First-principles data

At the revPBE+D3 level, pyrochlore Zr$_2$Nd$_2$O$_7$ (remark: without LO-TO splitting) shows a highest Γ-point phonon frequency of 741 cm-1.